Calculated properties

crystal; symmetry; case; functional; remark; result
trigonal Ba1 Mg1 O2; P3121; T/K = 300; r2SCAN meta-GGA; -; "lattice thermal conductivity κ_L in the a direction 4.2 W/mK; κ_lat (b axis) 4.2 W/mK; LTC along the c-axis 4.4 W/mK"
tetragonal Al2 S2 Te1; I41md; -; r2SCAN+rVV10; without LO-TO splitting; highest optical phonon frequency at Γ 483 cm^-1
monoclinic La2 Ni1 O6 Pt1; P21/c; T/K = 300; r2SCAN+U; -; "cubic anharmonicity of the forces at classical thermal amplitudes as a percentage of the harmonic term 17; percentage contribution of four-phonon processes to the scattering of heat-carrying phonons 5; wave-like tunneling share of κ_L in percent 7"
orthorhombic sodium aurate (NaAuO2); Cmcm; p-type conduction; HSE06 with spin–orbit coupling; -; "peak τ-scaled power factor σS²/τ at room temperature 13 ×10¹⁰ W/(m K² s); peak τ-scaled power factor σS²/τ at 600 K 34 ×10¹⁰ W/(m K² s); peak τ-scaled power factor σS²/τ at 900 K 51 ×10¹⁰ W/(m K² s)"